Computed values

We ran r2SCAN+U on CdNi2TeO6 [No. 146] and found that its largest atomic moment is 1.69 μB, its magnetisation is 0.00 T and its lead of parallel spins over the best other order is -29 meV per magnetic atom.
When FeB-type HfSi [Pnma] is calculated with r2SCAN meta-GGA, the formation energy is -0.86 eV/atom. As measured, it has a formation enthalpy of -142 kJ/mol (298 K).
When TbTi4N6 [No. 63] is calculated with r2SCAN meta-GGA, the volume is 10.5 Å³/atom.
When NaBaBO3 [No. 12] is calculated with r2SCAN+rVV10, the net magnetic moment is 0.00 μB/atom.
When the (02-21) surface of BaZnO2 [P3121] is calculated with r2SCAN meta-GGA, the surface energy is 0.91 J/m2.
When MnAl4 [No. 87] is calculated with r2SCAN meta-GGA, the shear modulus is 43 GPa and the Young's modulus is 111 GPa.
We ran r2SCAN meta-GGA on Ca3RuO6 [No. 14] and found that its formation energy is -2.42 eV/atom.
When HgZnTeS [No. 160] is calculated with r2SCAN+rVV10, the net magnetic moment is 0.00 μB/atom.
We ran r2SCAN meta-GGA on the (131) Ti6C3O2 surface [No. 12] and found that its surface energy is 1.79 J/m2.
When clinoenstatite-type MgGeO3 is calculated with r2SCAN meta-GGA, the net magnetic moment is 0.00 μB/atom.
When the (010) Tb2Rh3Ga5 surface [No. 72] is calculated with r2SCAN meta-GGA, the work function is 3.84 eV.
We ran HSE06 hybrid DFT on wurtz-stannite Cu2MgSiSe4 and found that its formation energy is -0.69 eV/atom.